According to r²SCAN with half a core hole, an O atom (neighbours Zn at 1.89 Å (which has 4 O), Ga at 1.92 Å (4 O), Ga at 1.95 Å (4 O), Zn at 2.09 Å (4 O)) in amorphous In-Ga-Zn oxide (In:Ga:Zn = 1:1:2) (defect-free, quenched sample 6, 1 eV broadening, energy scale calibrated to ZnO's measured peak) (remark: such values missed their lab check; a learned potential made the glass) has a X-ray absorption onset E_onset at the O K edge (0.25 Mb criterion) of 533.06 eV, an E_centroid (O K-edge XAS, 528–548 eV) of 539.19 eV, a position of the 1st of 2 absorption peaks at the O K edge of 535.3 eV and an energy position of oxygen K-edge XANES peak 2 of 2 of 537.2 eV.
At the LAK with a full core hole on r²SCAN geometries level, an O atom (neighbours Zn at 1.95 Å (which has 4 O), Zn at 1.99 Å (4 O), In at 2.07 Å (5 O), In at 2.20 Å (6 O)) in amorphous mixed oxide of indium, gallium and zinc in the atomic proportions 4:1:1 (non-defective cell, melt-quench realization 6, spectrum broadened by 1 eV, photon energies calibrated using the experimental ZnO peak) (remark: such values missed their lab check; a learned potential made the glass) shows a X-ray absorption onset E_onset at the O K edge (0.25 Mb criterion) of 532.16 eV, an E_centroid (O K-edge XAS, 528–548 eV) of 538.42 eV, a position of the 1st of 2 absorption peaks at the O K edge of 535.1 eV and an energy position of oxygen K-edge XANES peak 2 of 2 of 539.6 eV.
According to LAK with a full core hole on r²SCAN geometries, an O atom (neighbours Zn at 1.85 Å (which has 3 O), Zn at 1.93 Å (4 O), In at 2.07 Å (5 O); 3.37 Å from the defect) at an O vacancy (charge +2; the missing O was bonded to 1 Ga and 3 Zn; nearest metals Zn at 2.3 Å, Zn at 2.4 Å, Zn at 2.6 Å, Ga at 3.0 Å and Zn at 3.4 Å) in amorphous mixed oxide of indium, gallium and zinc in the atomic proportions 2:1:3 (convolved with a 1 eV broadening function, energies calibrated on the observed peak of ZnO) (remark: such values missed their lab check; a learned potential made the glass) has a X-ray absorption onset E_onset at the O K edge (0.25 Mb criterion) of 531.55 eV, an E_centroid (O K-edge XAS, 528–548 eV) of 538.25 eV, a position of the 1st of 4 absorption peaks at the O K edge of 532.7 eV, an energy position of oxygen K-edge XANES peak 2 of 4 of 534.7 eV, an energy of the 3rd of 4 peaks in the O K-edge XAS spectrum of 537.5 eV and an O K-edge NEXAFS peak position (4th of 4) of 541.4 eV.
According to r²SCAN with a full core hole, an O atom (neighbours Zn at 2.04 Å (which has 4 O), In at 2.11 Å (5 O), In at 2.15 Å (6 O), In at 2.20 Å (5 O)) in amorphous InGaZnO4 with a low mass density of 4.75 g cm⁻³ (non-defective cell, melt-quench realization 5, spectrum broadened by 1 eV, photon energies calibrated using the experimental ZnO peak) (remark: such values missed their lab check; a learned potential made the glass) has a X-ray absorption onset E_onset at the O K edge (0.25 Mb criterion) of 531.71 eV, an E_centroid (O K-edge XAS, 528–548 eV) of 538.50 eV, a position of the 1st of 3 absorption peaks at the O K edge of 533.6 eV, an energy position of oxygen K-edge XANES peak 2 of 3 of 536.8 eV and an energy of the 3rd of 3 peaks in the O K-edge XAS spectrum of 539.8 eV.
According to r²SCAN with half a core hole, an O atom (neighbours Ga at 1.88 Å (which has 5 O), In at 2.01 Å (4 O), In at 2.09 Å (6 O)) in amorphous indium-gallium oxide (1:5 In:Ga) (non-defective cell, melt-quench realization 7, spectrum broadened by 1 eV, photon energies calibrated using the experimental ZnO peak) (remark: such values missed their lab check; a learned potential made the glass) has a X-ray absorption onset E_onset at the O K edge (0.25 Mb criterion) of 531.19 eV, an E_centroid (O K-edge XAS, 528–548 eV) of 538.86 eV, a position of the 1st of 3 absorption peaks at the O K edge of 536.0 eV, an energy position of oxygen K-edge XANES peak 2 of 3 of 537.8 eV and an energy of the 3rd of 3 peaks in the O K-edge XAS spectrum of 546.0 eV.
According to r²SCAN with half a core hole, an O atom (neighbours Ga at 1.87 Å (which has 4 O), Ga at 1.88 Å (4 O), In at 2.16 Å (5 O); 2.72 Å from the defect) at an O vacancy (charge +2; the missing O was bonded to 2 In and 1 Ga; nearest metals In at 2.2 Å, Ga at 2.8 Å, In at 3.0 Å, Zn at 3.2 Å and Ga at 3.3 Å) in amorphous In-Ga-Zn oxide (In:Ga:Zn = 1:3:2) (1 eV broadening, energy scale calibrated to ZnO's measured peak) (remark: such values missed their lab check; a learned potential made the glass) has a X-ray absorption onset E_onset at the O K edge (0.25 Mb criterion) of 531.74 eV, an E_centroid (O K-edge XAS, 528–548 eV) of 538.65 eV, a position of the 1st of 2 absorption peaks at the O K edge of 535.6 eV and an energy position of oxygen K-edge XANES peak 2 of 2 of 537.9 eV.
According to r²SCAN with a full core hole, an O atom (neighbours Ga at 1.85 Å (which has 4 O), Ga at 1.87 Å (5 O), Zn at 2.08 Å (4 O)) in amorphous gallium-zinc oxide (5:1 Ga:Zn) (non-defective cell, melt-quench realization 2, spectrum broadened by 1 eV, photon energies calibrated using the experimental ZnO peak) (remark: such values missed their lab check; a learned potential made the glass) has a X-ray absorption onset E_onset at the O K edge (0.25 Mb criterion) of 532.72 eV, an E_centroid (O K-edge XAS, 528–548 eV) of 538.41 eV, a position of the 1st of 2 absorption peaks at the O K edge of 534.3 eV and an energy position of oxygen K-edge XANES peak 2 of 2 of 537.6 eV.
According to r²SCAN with a full core hole, an O atom (neighbours Zn at 2.04 Å (which has 4 O), In at 2.17 Å (5 O), In at 2.18 Å (5 O), In at 2.50 Å (5 O); 2.21 Å from the defect) at an O vacancy (charge +2; the missing O was bonded to 3 In and 1 Zn; nearest metals Zn at 2.1 Å, In at 2.4 Å, In at 2.5 Å, In at 3.0 Å and Zn at 3.7 Å) in amorphous indium-zinc oxide (2:1 In:Zn) (convolved with a 1 eV broadening function, energies calibrated on the observed peak of ZnO) (remark: such values missed their lab check; a learned potential made the glass; includes a lasting rearrangement of the glass) has a X-ray absorption onset E_onset at the O K edge (0.25 Mb criterion) of 531.03 eV, an E_centroid (O K-edge XAS, 528–548 eV) of 537.97 eV, a position of the 1st of 3 absorption peaks at the O K edge of 532.3 eV, an energy position of oxygen K-edge XANES peak 2 of 3 of 534.9 eV and an energy of the 3rd of 3 peaks in the O K-edge XAS spectrum of 538.5 eV.